Computed values

HgMg$_{11}$Sc in C2/m, element: Sc by r²SCAN, harmonic -> single-axis r.m.s. atomic displacement √⟨u²⟩ of Sc at T = 298 K (r2SCAN meta-GGA) 0.139 Å